Computed values

Within r2SCAN+U+rVV10, NaTl3Mn2Cl9 (P-3m1) is found to have a magnetic moment of 0.60 μB/atom.

Within DFT-r2SCAN, Y2Mn2C3 (C2/m) is found to have a magnetic moment of 0.00 μB/atom.